First-principles data

Task: estimate the RPBE result for the ruthenium self-interstitial diffusing along the symmetrical Σ3 (112)[1-10] tilt boundary in CsCl-structured RuAl (remark: not checked against measurements; the defect's lowest form includes an antisite, and might come apart).
Answer: segregation energy of the defect from the RuAl lattice interior (negative = trapped at the boundary) -0.98 eV

Q: What does GGA-PBEsol give for diffusion of the pair of substitutional Cl and a vacancy on Ru sites along the coincidence interface of RuAl(110) with O-terminated α-quartz SiO2(0001) (coincidence-site match of 10:6 surface cells, θ = 0°, SiO2 strain 1.1%, -1%) (remark: the same calculation in r2SCAN missed its lab check; an idealized interface; not relaxed in its magnetic state; the interface was relaxed in a higher electronic state)?
A: The segregation energy of the defect from the RuAl lattice interior (negative = trapped at the boundary) is -6.95 eV.